compound  symmetry  system  functional  remark  result
α-quartz SiO2  P3221  Cu on Si's site, in its lowest form at each charge  DD-r2SCAN  the supercell may bias an open shell's anisotropy; not checked against measurements  slope of defect formation energy vs. (001) biaxial tensile strain, charge state -1, Fermi level at VBM -50 meV/%; dE_f/dε for uniaxial stress ∥ [100] (ε > 0 in tension, q = -1, EF = E_VBM, min. over orientations) -31 meV/%; formation energy change per unit tensile strain under [100] uniaxial stress, highest value over orientations, q = -1, EF at the valence band maximum -2 meV/%
monoclinic zirconia  P21/c, monoclinic  platinum-for-zirconium substitution, most favourable atomic arrangement for each defect charge  DD-r2SCAN  the supercell may bias an open shell's anisotropy; not checked against measurements  slope of defect formation energy vs. (001) biaxial tensile strain, charge state +1, Fermi level at VBM 143 meV/%; ∂E_form/∂ε for [100] uniaxial loading with free lateral relaxation, tensile strain positive, charge +1, Fermi energy at the VBM 11 meV/%
IGZO  P2/m, monoclinic  nitrogen in an interstitial position, ordered cation sublattice, most stable configuration taken separately for each charge state  HSE06  the supercell may bias an open shell's anisotropy; not checked against measurements  slope of defect formation energy vs. (001) biaxial tensile strain, charge state +2, Fermi level at VBM 43 meV/%; ∂E_form/∂ε for [100] uniaxial loading with free lateral relaxation, tensile strain positive, charge +2, Fermi energy at the VBM -75 meV/%
α-alumina  -  beryllium-for-aluminum substitution, most favourable atomic arrangement for each defect charge  HSE06  the supercell may bias an open shell's anisotropy; not checked against measurements  dE_f/dε for biaxial strain in the (001) plane, tension positive, q = 0 56 meV/%; dE_f/dε for uniaxial stress ∥ [100] (ε > 0 in tension, q = 0, min. over orientations) 10 meV/%; strain derivative of the defect formation energy for uniaxial stress along [100] (tensile strain positive), charge state 0, maximum over defect orientations 28 meV/%
β-silicon nitride  -  manganese-for-silicon substitution, most favourable atomic arrangement for each defect charge  HSE06  the supercell may bias an open shell's anisotropy; not checked against measurements  dE_f/dε for biaxial strain in the (001) plane, tension positive, q = 0 -22 meV/%; dE_f/dε for uniaxial stress ∥ [100] (ε > 0 in tension, q = 0, min. over orientations) -17 meV/%; strain derivative of the defect formation energy for uniaxial stress along [100] (tensile strain positive), charge state 0, maximum over defect orientations 0 meV/%
monoclinic HfO2  P21/c  F on O's site next to interstitial N, in its lowest form at each charge  r2SCAN  the pair may not be bound; the supercell may bias an open shell's anisotropy; not checked against measurements  slope of defect formation energy vs. (001) biaxial tensile strain, charge state +3, Fermi level at VBM -86 meV/%; ∂E_form/∂ε for [100] uniaxial loading with free lateral relaxation, tensile strain positive, charge +3, Fermi energy at the VBM 32 meV/%
β-gallium oxide  -  oxygen monovacancy neighboring a lithium-for-gallium substitution, most favourable atomic arrangement for each defect charge  HSE06  the supercell may bias an open shell's anisotropy; not checked against measurements  slope of defect formation energy vs. (001) biaxial tensile strain, charge state +2, Fermi level at VBM -155 meV/%; ∂E_form/∂ε for [100] uniaxial loading with free lateral relaxation, tensile strain positive, charge +2, Fermi energy at the VBM -44 meV/%
rocksalt magnesium oxide  -  cobalt-for-magnesium substitution, most favourable atomic arrangement for each defect charge  r2SCAN  the supercell may bias an open shell's anisotropy; not checked against measurements  slope of defect formation energy vs. (001) biaxial tensile strain, charge state -1, Fermi level at VBM -46 meV/%; ∂E_form/∂ε for [110] uniaxial loading with free lateral relaxation, tensile strain positive, charge -1, Fermi energy at the VBM -22 meV/%
ordered Hf0.5Zr0.5O2  Pc, monoclinic  zirconium monovacancy neighboring a tungsten-for-hafnium substitution, ordered alloy, ground-state structure in each charge state  DD-r2SCAN  the supercell may bias an open shell's anisotropy; not checked against measurements  slope of defect formation energy vs. (001) biaxial tensile strain, charge state -4, Fermi level at VBM -65 meV/%; ∂E_form/∂ε for [100] uniaxial loading with free lateral relaxation, tensile strain positive, charge -4, Fermi energy at the VBM 67 meV/%
alpha-quartz germanium dioxide  P3121, trigonal  oxygen divacancy, most favourable atomic arrangement for each defect charge  DD-r2SCAN  the supercell may bias an open shell's anisotropy; not checked against measurements  slope of defect formation energy vs. (001) biaxial tensile strain, charge state -1, Fermi level at VBM 14 meV/%; dE_f/dε for uniaxial stress ∥ [100] (ε > 0 in tension, q = -1, EF = E_VBM, min. over orientations) 3 meV/%; formation energy change per unit tensile strain under [100] uniaxial stress, highest value over orientations, q = -1, EF at the valence band maximum 10 meV/%